DFT results

PET-OMat-S (machine-learned potential) predicts that the point defect In_Si in Ga₂LaPdSi [C2, #5] (substitution level 1/5) has a substitutional energy of 0.47 eV.
HSE06 gives the point defect Hg_Zn in AsSbSnZn [Cc, #9] (substitution level 1/8) a calculated widest DOS gap near the Fermi level EF of 0.299 eV and a calculated ε(lowest unoccupied) − ε(highest occupied) of 0.299 eV.